DFT results

compound, symmetry, method, result
Al3RhY10, "P63/mmc, no. 194", r2SCAN, ΔHf -0.37 eV atom⁻¹
Mo2Ta3W4, "P-3m1, no. 164", r2SCAN, NN W–Mo separation 2.73 Å; NN Ta–W separation 2.75 Å; shortest W–W distance 2.76 Å
Fe3Mn13, "Amm2, no. 38", r2SCAN, Js 0.50 T; P(EF) -18 %
lead sesquioxide, "Pnma, no. 62", r2SCAN, lead 6s occupation number per atom 1.4; occupied Pb 6s band center relative to the valence band maximum -6.28 eV; lead 6p occupation number per atom 0.9; occupied Pb 6p band center relative to the valence band maximum -3.46 eV; oxygen 2p occupation number per atom 4.9; occupied O 2p band center relative to the valence band maximum -2.39 eV